DFT results

rev-vdW-DF2 run on the reaction Al(CH3CH(CH2)CH3)2Cl* → Al(CH3CH(CH2)CH3)2* + Cl* on Al-terminated θ-CuAl2(001) finished: r(Al···Cl) of the scissile bond in the transition structure = 3.21 Å, modulus of the imaginary harmonic frequency of the transition structure on a rigid slab = 48 cm-1, Bader charge on the adsorbate in the transition state (net) = -0.72 e, zero-point energy correction to the forward activation energy = -0.03 eV
rev-vdW-DF2 run on the reaction AlH(CH3)2Cl* → AlH(CH3)2* + Cl* on Al/Ir-terminated IrAl(110) finished: r(Al···Cl) of the scissile bond in the transition structure = 2.97 Å, modulus of the imaginary harmonic frequency of the transition structure on a rigid slab = 60 cm-1, Bader charge on the adsorbate in the transition state (net) = 0.21 e, zero-point energy correction to the forward activation energy = -0.02 eV
rev-vdW-DF2 run on AlCl4* → AlCl3* + Cl* on Al/Ni-terminated NiAl(110) finished: r(Al···Cl) of the scissile bond in the transition structure = 2.29 Å, modulus of the imaginary harmonic frequency of the transition structure on a rigid slab = 94 cm-1, Bader charge on the adsorbate in the transition state (net) = -0.79 e, zero-point energy correction to the forward activation energy = -0.01 eV
rev-vdW-DF2 run on Al–Cl bond scission on Al-terminated Al3Ta(110) (*Al(CH3CH(CH2)CH3)Cl2 → *Al(CH3CH(CH2)CH3)Cl + *Cl) finished: r(Al···Cl) of the scissile bond in the transition structure = 4.25 Å, modulus of the imaginary harmonic frequency of the transition structure on a rigid slab = 25 cm-1, Bader charge on the adsorbate in the transition state (net) = -1.16 e, zero-point energy correction to the forward activation energy = -0.02 eV